Calculated properties

Crystal, Space group, Theory, Arithmetic mean of the Voigt and Reuss shear moduli [GPa], Young's modulus (Voigt–Reuss–Hill average) [GPa], Highest phonon frequency at q = 0 for the cell used in the calculation [cm^-1], Mixing enthalpy with respect to Cm TaNbAs2P2 and Cm TaNbAs2Sb2 [meV atom⁻¹]
TaNbAs2SbP, Cm, PET-OMat-S (machine-learned potential), 73.65, 181.2, 301.9, 14.17